Calculated properties

DFT-PBE run on Hf5ZrN6 in P2/m, +2% biaxial strain in the (001) plane finished: theoretical band gap E_g = 0.00 eV
PBE+D3(BJ) run on MgSiO3 in R32, No. 155, -2.4% [1-100] uniaxial strain finished: theoretical band gap E_g = 4.96 eV [experiment: unstrained MgSiO3 (enstatite, Pbca): band gap = 8.8 eV (300 K, normal-incidence specular reflectance)]